DFT results

PBEsol predicts that Pt₈Ti (space group I4/mmm, no. 139) has a DOS within ~0.2 eV of EF of 0.903 states/eV per atom.

r2SCAN gives AlAs₃In₂ (space group Imm2, no. 44) a cell volume per atom of 26.4 Å³/atom.

PBEsol predicts that BaP₂Zr (space group R3̄m, no. 166) (remark: doubtful: the average over energy may be far from the value at the Fermi level itself, and can even change the other way) has a DOS within ~0.4 eV of EF of 0.238 states/eV per atom.

PBEsol predicts that the CrP₄ (001) surface (space group C2/c, no. 15) (5.3 Å film) has a work function φ of 5.11 eV.

PBEsol predicts that a lithium dopant on a silver site (next to 8 Ag and 4 Ga) in Ag₆AlGa (space group P4/mmm, no. 123) (1 in 24) has a DOS within ~0.4 eV of EF of 0.292 states/eV per atom.

PBEsol predicts that a 2D sheet of Br₂S₂Zr has a valence band maximum below the vacuum level of 6.14 eV.

LDA gives Mn substituting for Cr in PdCr2Te4 (space group I41/amd) (1 in 8) a DOS within ~0.4 eV of EF of 0.496 states/eV per atom, a spin polarization near the Fermi level of 18.68 %, a net magnetic moment of the simulation cell (spin only) of 21.22 μ_B and a largest on-site spin moment of 3.164 μ_B.

PBEsol gives a thin film exposing the (001) face of Ag₄Cu (about 11 Å thick ({103} on the underlying tetragonal axes), with Au for the outermost Ag) an average nearest-neighbor distance of 2.664 Å, a z_max − z_min of the atomic positions of 10.02 Å and a first-neighbor distance from a substitutional site to the film's host atoms of 2.793 Å.